Computed values

- the gas-phase reaction AlCl(OiPr)2 → Al(OiPr)2 + Cl: a collision-limit estimate on ωB97M(2)//PBE0-D3(BJ) (remark: not checked against measurements) log10 of an upper bound on the high-pressure rate constant in s⁻¹ (200 °C) -37.2, log10 of an upper bound on the high-pressure rate constant in s⁻¹ (300 °C) -27.7, log10 of an upper bound on the high-pressure rate constant in s⁻¹ (400 °C) -21.0
- chlorine-terminated Si(001)-2×1 surface, reaction Ge2H6(g) + Cl* → GeH3* + GeH3Cl(g) (exchange with a surface group; the two bonds swap partners) at a surface Ge atom next to Si, in-plane supercell area 2.36 nm²: r2SCAN+rVV10 length of the new Ge-Ge bond in the product 2.43 Å
- the reaction CCHCCHC* → CCHC* + CHC* on Co(0001): r2SCAN+rVV10//rev-vdW-DF2 (remark: the same calculation in rev-vdW-DF2 missed its lab check; its magnetic state may differ from rev-vdW-DF2's; the barrier may be too low, as DFT didn't follow the whole path) activation barrier from the adsorbed reactant 1.17 eV
- polar o-phase (Pca21) HfO₂ (101) film with 8 layers of metal ions and vacuum on both sides, c as polar axis, F⁻ bound to the positive polar surface and F on O sites of the negative one, areal density 1 per 36 Å² each: r2SCAN+rVV10 (remark: not checked against measurements) mean cation Bader charge in cation layer 1 (counted from the polarization's positive face) 2.61 e, mean cation Bader charge in cation layer 2 (counted from the polarization's positive face) 2.65 e, mean cation Bader charge in cation layer 3 (counted from the polarization's positive face) 2.67 e, mean cation Bader charge in cation layer 4 (counted from the polarization's positive face) 2.66 e, mean cation Bader charge in cation layer 5 (counted from the polarization's positive face) 2.66 e, mean cation Bader charge in cation layer 6 (counted from the polarization's positive face) 2.66 e
- beta-Si₃N₄ in P6₃/m, silicon–aluminum complex (Si_N–Al_Si), charge state +2, at the N site with 3 Si neighbors at 1.73 Å: r2SCAN meta-GGA Bader charge of N (mean over 2 atoms 3.0 Å from the defect's centre) -2.33 e, Bader charge of Si (one atom 3.1 Å from the defect's centre, the lower in value of 2 sorts there) 2.57 e, Bader charge of Si (one atom 3.1 Å from the defect's centre, the higher in value of 2 sorts there) 3.09 e, Bader charge of Si (one atom 3.2 Å from the defect's centre, the lower in value of 2 sorts there) 2.83 e, Bader charge of Si (one atom 3.2 Å from the defect's centre, the higher in value of 2 sorts there) 3.07 e, Bader charge of Si (one atom 3.3 Å from the defect's centre) 3.08 e
- diamond-cubic Ge, Sbᵢ diffusion, path: the lowest for long-range travel, charge +1: HSE06 hybrid DFT migration barrier 0.89 eV
- the gas-phase reaction Se(NCO)2 → Se(NCO) + NCO: a collision-limit estimate on ωB97M-V//PBE0-D3(BJ) (remark: not checked against measurements) log10 of an upper bound on the high-pressure rate constant in s⁻¹ (200 °C) -9.2, log10 of an upper bound on the high-pressure rate constant in s⁻¹ (300 °C) -4.4, log10 of an upper bound on the high-pressure rate constant in s⁻¹ (400 °C) -1.1
- aqueous oxidation of the Si-Si bond of SiH2-SiH2 in the ring SiH2(SiH2)3 (a cluster model of amorphous silicon) by HO2⁻, multistep oxidation in 1 M etchant with 3 extra explicit solvent waters: ωB97M-V/C-PCM//B3LYP-D4 (remark: this method missed its lab check) Gibbs energy barrier at 25 °C (largest rise from the reactants or any minimum reached first, even off the path) 42.8 kJ/mol, log10 of the Eyring rate per bond in s⁻¹ (25 °C, 1 mol/L of etchant) 5.3
- the gas-phase dissociation GeMe(vinyl) → GeMe + C2H3: r2SCAN-D4//ωB97X-D3(BJ) (remark: not checked against measurements) bond dissociation energy at 0 K 2.99 eV
- amorphous oxide of Ga and Zn in the atomic ratio 1:5, Zn atom (neighbours O at 1.94, 1.96 and 1.98 Å; H at 1.72 and 1.82 Å; nearest metal Ga at 3.05 Å; 1.72 Å from the defect) at an O vacancy holding two H (charge +1; as two H on metals; the missing O was bonded to 2 Ga and 1 Zn; nearest metals Ga at 1.7 Å, Zn at 1.8 Å, Ga at 2.9 Å, Zn at 3.5 Å and Zn at 3.5 Å): HSE06 on r2SCAN geometries (remark: a learned potential made the glass; the isotropic part lacks core polarization; this form is never the stable one in HSE06) isotropic ⁶⁷Zn hyperfine coupling -69.3 MHz, principal ⁶⁷Zn hyperfine value (smallest in size) -50.7 MHz, principal ⁶⁷Zn hyperfine value (middle in size) -70.1 MHz, principal ⁶⁷Zn hyperfine value (largest in size) -87.2 MHz
- [Fe(C₃H₄N₂)(OH)(H₂O)₄]+ in water, octahedral, quintet, ligand bound by 1 ring N, protonated at ring N; ligand, in any protonation state: imidazole: ωB97M-V/SMD//B3LYP-D4 with 12 explicit outer waters total intrinsic atomic orbital charge on the outer waters 0.12 e
- CH₃CHC_ad on N-term. ε-TaN(101̄1): rev-vdW-DF2 net Bader charge on the adsorbate -1.07 e, work function change on adsorption (one adsorbate per 1.12 nm²) -0.10 eV, highest harmonic wavenumber of the adsorbate 3006 cm-1
- loss of one H atom from adsorbed PH₃ to the Mo(110) surface, leaving PH₂* and H*: RPBE//rev-vdW-DF2 (remark: no saddle, as the path falls straight to the products; a reactant or product has no intact minimum; further bonds break past the saddle) energy of the proposed path's top relative to the gas-phase reactant -1.11 eV
- wurtzite AlN with Ca on 16.7% of the cation sites and Hf on 16.7% of the cation sites, (0001) film at -1% biaxial strain, one quasi-random Al32Ca8Hf8N48 cell: r2SCAN+rVV10 effective coordination number of Al 3.9, mean bond length of Al 1.904 Å, effective coordination number of Ca 4.0, mean bond length of Ca 2.269 Å, effective coordination number of Hf 4.0, mean bond length of Hf 2.040 Å
- gas-phase ion-pair formation e⁻ + MoOCl(OEt) → MoO(OEt)⁺ + Cl⁻ + e⁻: B2GP-PLYP-D3(BJ)//ωB97X-D3(BJ) (remark: not checked against measurements) thermochemical threshold energy at 0 K 8.33 eV
- B2 LaMg, DFT-r2SCAN optimised crystal structure: PBEsol + Boltzmann transport with a constant mean free path (remark: not checked against measurements) transverse orbital magnetoresistance Δρ/ρ (averaged over three axes, with field times mean free path at 100 T nm) 0.56 %, transverse orbital magnetoresistance Δρ/ρ (averaged over three axes, with field times mean free path at 1000 T nm) 13 %, longitudinal orbital magnetoresistance Δρ/ρ (averaged over three axes, with field times mean free path at 100 T nm) 0.36 %, longitudinal orbital magnetoresistance Δρ/ρ (averaged over three axes, with field times mean free path at 1000 T nm) 9.3 %